Calculated properties

the reaction cyclo[CH(O)CH2CH2CHCHCH2CH2CH]* → cyclo[CCH2CH2CH(O)CHCH2CH2CH]* + H* on Ru(0001); harmonic transition-state theory on RPBE//rev-vdW-DF2; log10 of the forward rate coefficient in s⁻¹ at 200 °C 11.9; log10 of the forward rate coefficient in s⁻¹ at 300 °C 12.1; log10 of the forward rate coefficient in s⁻¹ at 400 °C 12.3; log10 of the backward rate constant in site⁻¹ s⁻¹ at 300 °C and unit coverages 7.9
reaction Mo(N(CH3)2)2* + O* → Mo(CH3NCH2)(N(CH3)2)* + OH* on Mo(110); harmonic transition-state theory on RPBE//rev-vdW-DF2; log10 of the forward rate constant in s⁻¹ at 200 °C, per site at unit coverages -4.4; log10 of the forward rate constant in s⁻¹ at 300 °C, per site at unit coverages -1.4; log10 of the forward rate constant in s⁻¹ at 400 °C, per site at unit coverages 0.7; log10 of the backward rate constant in site⁻¹ s⁻¹ at 300 °C and unit coverages 3.4